First-principles data

Compound, Case, Functional, Remark, Result
CH2C(CH2)N on a NiSi(010) surface terminated by both Ni and Si atoms (indexed with b < a < c), -, rev-vdW-DF2, -, "minimum bond length from adsorbed-species carbon to surface silicon 1.97 Å; minimum bond length from adsorbed-species carbon to surface nickel 2.12 Å; minimum bond length from adsorbed-species nitrogen to surface silicon 1.80 Å; maximum C-H bond length within the adsorbate 1.10 Å; r_max(C–C), adsorbate-internal bonds 1.50 Å; length of the C–N bond in the adsorbed state 1.38 Å"
CH3 adsorbed on Si-terminated C54-TiSi2(111) precovered with 8.8 Si per nm², 1.36 nm² cell, rev-vdW-DF2, -, minimum bond length from adsorbed-species carbon to surface silicon 1.89 Å; length of the C–H bond in the adsorbed state 1.10 Å
CH3CCH adsorbed on Si/Ti-terminated Ti5Si3(0001), -, rev-vdW-DF2, the program warned about an electronic state, "minimum bond length from adsorbed-species carbon to surface silicon 1.95 Å; minimum bond length from adsorbed-species carbon to surface titanium 2.09 Å; maximum C-H bond length within the adsorbate 1.13 Å; r_max(C–C), adsorbate-internal bonds 1.52 Å"
"CF at the mono-H-terminated Si(111) surface, one H per topmost Si", "coverage 0.87 per nm², reacted: CHF (with H from the surface, on Si)", r2SCAN+rVV10, -, "min. d(C–Si), adsorbate C to surface Si 1.85 Å; min. d(C–H), adsorbate C to surface H 1.09 Å"
cyclo[CCHCHCHCHCH] adsorbed on Si-terminated tetragonal WSi2(112) precovered with 14.5 Si per nm², supercell area of 1.24 nm², rev-vdW-DF2, the surface itself rearranges; the layer rearranges into a lower form than its reference; the search may have missed a lower arrangement of the layer, "minimum bond length from adsorbed-species carbon to surface silicon 1.88 Å; r_max(C–C), adsorbate-internal bonds 1.41 Å"
CH3CH(CH3)NC(C)NCH(CH3)CH3 on Co/Si-terminated CoSi2(110), -, rev-vdW-DF2, -, "minimum bond length from adsorbed-species carbon to surface silicon 1.84 Å; minimum bond length from adsorbed-species carbon to surface cobalt 1.90 Å; minimum bond length from adsorbed-species nitrogen to surface silicon 1.89 Å; minimum bond length from adsorbed-species nitrogen to surface cobalt 2.08 Å; r_max(C–C), adsorbate-internal bonds 1.53 Å; maximum C-N bond length within the adsorbate 1.52 Å"
CH3 adsorbed on Co/Si-terminated CoSi(100) precovered with 0.6 iPr-dad per nm², "1.56 nm² cell, iPr-dad: 1,4-diisopropyl-1,4-diazabutadiene", rev-vdW-DF2, -, minimum bond length from adsorbed-species carbon to surface silicon 1.93 Å; minimum bond length from adsorbed-species carbon to surface cobalt 2.36 Å; minimum bond length from adsorbed-species hydrogen to surface cobalt 1.83 Å; maximum C-H bond length within the adsorbate 1.16 Å
cyclo[CCHCHCHCH] adsorbed on Si-terminated NiSi2(111) precovered with 5.2 CH3 per nm², supercell area of 1.15 nm², rev-vdW-DF2, -, "minimum bond length from adsorbed-species carbon to surface silicon 1.92 Å; minimum bond length from adsorbed-species carbon to surface nickel 2.07 Å; r_max(C–C), adsorbate-internal bonds 1.50 Å; length of the C–H bond in the adsorbed state 1.09 Å"